PBE+D3 predicts that the C$_2$PbSi (11-20) surface (space group #160) (10.2 Å thick film) (remark: doubtful: it includes the strain energy of another functional's geometry) has a surface formation energy of 1.27 J m⁻².

PBEsol gives the (110) surface of Li3Sb (space group Fm-3m) (11.5 Å film) a surface formation energy of 0.63 J m⁻².